DFT results

At the PBEsol level, Hf on the Nb site (Hf_{Nb}) in NbS (No. 156) (sublattice concentration 1/18) shows a substitutional energy of -0.97 eV.
According to MS-PBEl, Ta₇Ir (No. 200) has a density of states within about 0.4 eV of the Fermi energy of 0.858 states/eV per atom.
According to HSE06, the (100) surface of AgCd₂GaSe₄ (No. 121) (9.0 Å thick film) has an EA of 4.55 eV.
At the MACE-MPA-0 (machine-learned potential) level, the (110) surface of Zr3Co2Ga4 (C2/m) (14.9 Å film) shows a γ_surf of 1.79 J/m^2.